Q: What does r²SCAN+rVV10 shifted to the HSE06 gap give for Rb₂Te₃ [#62]?
A: The calculated optical absorption onset relative to Eg is 0.56 eV, the direct optical absorption onset E_onset at 10 μm⁻¹ is 2.03 eV and the ideal solar cell efficiency for a 0.5 μm thick absorber with direct absorption only is 17.1 %.

Q: What does r²SCAN shifted to the HSE06 gap give for Na₂PaUS₆ [#14]?
A: The calculated optical absorption onset relative to Eg is 0.31 eV, the direct optical absorption onset E_onset at 10 μm⁻¹ is 2.61 eV, the direct absorption coefficient at 589 nm is 0.00 per μm and the ideal solar cell efficiency for a 0.5 μm thick absorber with direct absorption only is 11.1 %.

Q: What does r²SCAN shifted to the HSE06 gap give for Na₂ScInS₄ [#10]?
A: The calculated optical absorption onset relative to Eg is 0.47 eV, the direct optical absorption onset E_onset at 10 μm⁻¹ is 3.29 eV, the direct absorption coefficient at 589 nm is 0.00 per μm and the ideal solar cell efficiency for a 0.5 μm thick absorber with direct absorption only is 5.7 %.

Q: What does r²SCAN shifted to the HSE06 gap give for AgScS₂ [#166]?
A: The calculated optical absorption onset relative to Eg is 0.54 eV, the direct optical absorption onset E_onset at 10 μm⁻¹ is 3.22 eV, the direct absorption coefficient at 589 nm is 0.00 per μm and the ideal solar cell efficiency for a 0.5 μm thick absorber with direct absorption only is 3.8 %.